r²SCAN+D3(BJ) run on GaS in R-3m, rhombohedral, cobalt-on-gallium substitution (CoGa), 1 in every 14 substituted finished: cell parameter a = 3.601 Å, unit-cell edge length c = 22.90 Å, mean dopant-site bond length (CN = 4) = 2.277 Å, change in average atomic volume = -0.647 %
PBEsol run on NiPd7 in Fm-3m, cubic, silver-on-nickel substitution (AgNi), 1 in every 4 substituted finished: cell parameter a = 7.705 Å, mean dopant-site bond length (CN = 12) = 2.777 Å, change in average atomic volume = 1.137 %
r2SCAN run on ordered Ca4As2.5P0.5 in I-4, tetragonal finished: cell parameter a = 8.876 Å, unit-cell edge length c = 8.909 Å
r2SCAN run on Al2Ga5P3Sb4 in Cm, monoclinic, germanium-on-gallium substitution (GeGa) (site 3 of 5), 1 in every 15 substituted finished: cell parameter a = 7.182 Å, b lattice parameter = 4.143 Å, unit-cell edge length c = 23.89 Å, mean dopant-site bond length (CN = 4) = 2.652 Å, change in average atomic volume = 0.462 %
r2SCAN run on Nb3Sn2V4 in P-3m1, trigonal finished: cell parameter a = 4.523 Å, unit-cell edge length c = 8.342 Å
HSE06 run on Ca4F2O3 in C2/m, monoclinic, sulfur-on-oxygen substitution (SO) (6-fold site), 1 in every 9 substituted finished: cell parameter a = 11.74 Å, b lattice parameter = 3.419 Å, unit-cell edge length c = 8.715 Å, mean dopant-site bond length (CN = 6) = 2.652 Å, change in average atomic volume = 4.972 %
r2SCAN run on Nb5Ge in Cmmm finished: cell parameter a = 4.430 Å, b lattice parameter = 13.61 Å, unit-cell edge length c = 3.473 Å, density = 8.522 g/cm³, average nearest-neighbor distance = 2.801 Å, mean nearest-neighbour (NN) distance of niobium for a coordination number of 8 = 2.836 Å
r2SCAN run on Cu3PS4 in Pmn21, Mn substituting for Cu (site 1 of 2), 1 in 12 finished: cell parameter a = 7.285 Å, b lattice parameter = 6.306 Å, unit-cell edge length c = 6.052 Å, mean dopant-site bond length (CN = 4) = 2.357 Å, change in average atomic volume = 1.375 %
r2SCAN run on AlCrMn in I4mm, tetragonal, niobium-on-chromium substitution (NbCr), 1 in every 9 substituted finished: cell parameter a = 2.873 Å, unit-cell edge length c = 8.792 Å, mean dopant-site bond length (CN = 13) = 2.672 Å, change in average atomic volume = 2.687 %
r2SCAN run on ZrTi3Pt4Si4 in Pm finished: cell parameter a = 6.434 Å, b lattice parameter = 3.822 Å, unit-cell edge length c = 7.402 Å
r2SCAN run on Y5NiTe4 in I4/m finished: cell parameter a = 9.654 Å, unit-cell edge length c = 6.107 Å, density = 5.915 g/cm³, average nearest-neighbor distance = 2.861 Å, mean nearest-neighbour (NN) distance of nickel for a coordination number of 4 = 2.637 Å
r2SCAN run on Mo6NbV in P4/mmm, tetragonal, tungsten-on-molybdenum substitution (W_Mo) (site 2 of 3), 1 in every 24 substituted finished: cell parameter a = 4.450 Å, unit-cell edge length c = 6.297 Å, mean dopant-site bond length (CN = 8) = 2.744 Å, change in average atomic volume = 0.045 %
r2SCAN run on MgO3Si post-perovskite, indium-on-silicon substitution (InSi), 1 in every 12 substituted finished: cell parameter a = 2.725 Å, b lattice parameter = 9.179 Å, unit-cell edge length c = 6.728 Å, mean dopant-site bond length (CN = 6) = 2.079 Å, change in average atomic volume = 3.574 %
PBEsol run on Co6MnP4 in P-6m2, hexagonal, nickel-on-cobalt substitution (NiCo) (11-fold site), 8.33% Ni doping finished: cell parameter a = 6.461 Å, unit-cell edge length c = 3.279 Å, mean dopant-site bond length (CN = 11) = 2.442 Å, change in average atomic volume = 0.280 %
r2SCAN run on alpha-quartz O2Si, lithium-on-silicon substitution (LiSi), 8.33% Li doping finished: cell parameter a = 4.955 Å, unit-cell edge length c = 5.393 Å, mean dopant-site bond length (CN = 4) = 1.844 Å, change in average atomic volume = 1.450 %
r2SCAN run on BrIKRb in P4/mmm, tetragonal, sulfur-on-iodine substitution (SI), 1 in every 8 substituted finished: cell parameter a = 4.925 Å, unit-cell edge length c = 7.065 Å, mean dopant-site bond length (CN = 6) = 3.374 Å, change in average atomic volume = -1.614 %